Simulation summary

| crystal | symmetry | case | theory | remark | surface energy [J/m2] |
|---|---|---|---|---|---|
| Sr3AsP2 | P-62m | (10-12) surface | r2SCAN | may be polar | 0.79 |
| BeCdGe2As4 | I-4 | (100) surface | r2SCAN+rVV10 | - | 0.75 |
| Tl₃ScSe₃ | P2₁/m, #11 | (2 0 1) slab | r2SCAN | - | 0.14 |
| Ti₄Ni₄Ge₇ | I4/mmm, #139 | (1 0 0) slab, ISPIN = 1 | r2SCAN | - | 1.48 |
| Ti₂TaTl | P4/mmm, #123 | (0 0 1) slab | r2SCAN | - | 1.47 |
| MnIr₂ | Cmcm, #63 | (1 1 0) slab | r2SCAN | - | 2.38 |
| Sr₂Cu₃Sn₅ | Ibam, #72 | (1 3 0) slab | r2SCAN | - | 0.64 |
| Ca₆PbO₈ | Fm-3m, #225 | (3 1 1) slab | r2SCAN | - | 1.33 |
| Cu₂ZrCl₆ | P1, #1 | (0 2 1) slab | r2SCAN+D4 | - | 0.13 |
| Y₃SnSe₂ | C2/c, #15 | (1 3 1) slab | r2SCAN | - | 0.59 |
| Na₂CuP | Cmcm, #63 | (1 1 0) slab | r2SCAN | - | 0.53 |
| La2MgNi2 | P4/mbm | (221) surface, no spin | r2SCAN | - | 0.99 |
| Cd3TeSe2 | Cc | (22-1) surface | r2SCAN+rVV10 | - | 0.53 |
| Hf₃Cu₄Ga₄ | Immm, #71 | (1 2 1) slab | r2SCAN | - | 1.69 |
| NbTe2 | P63/mmc | (0001) surface | r2SCAN+rVV10 | - | 0.19 |
| Ta2WSn | P42/mmc | (212) surface | r2SCAN | - | 2.52 |